Calculated properties

Hf2ZrTi2Os5Ir5Al5 (space group C2) (pair: Ir Os) was studied in a learned potential, where its cost of the cheapest exchange of two atoms by a learned potential, in cells that it relaxed and DFT didn't equals 0.04 eV and its height of the lowest other order in the smallest cells, or in any if it lies clearly below the crystal, by a learned potential, in cells that it relaxed and DFT didn't equals 1 meV per atom.